First-principles data

formula & system & functional & remark & stable charge across the gap of Si [e] \\
\hline
a regular Si-Si bond with added O near the interface of SiO2 on Si(001) (model 2) & 1.9 Å into the Si from interface 1 & HISS & one site in one model; shallow levels aren't counted & 0.00 \\
Si DB (back bonds: 2 Si, 1 O) + H near the HfSiO$_{4}$/Si(001) interface & 0.7 Å into the Si from interface 1, the upper (001) face of Si against HfSiO4 & hybrid DFT (HSE06) & one site in one model; shallow levels aren't counted; a lower structure may be missing & 0.00 \\
P on Si's site near the interface of Si4O5N2 on Si(001) & 1.6 Å into the amorphous Si4O5N2 from interface 2, at a site bonded to 1 N + 3 O & hybrid DFT (HSE06) & one site in one model; shallow levels aren't counted & 1 \\
(V_O + F) complex near the interface of a Hf$_{0.5}$Zr$_{0.5}$O$_{2}$/SiO$_{2}$ stack on a Si(001) substrate & 0.1 Å into the amorphous Hf0.5Zr0.5O2 from interface 2, the first interface of SiO2 with Hf0.5Zr0.5O2 & DFT (r2SCAN) & one site in one model; shallow levels aren't counted & 1 \\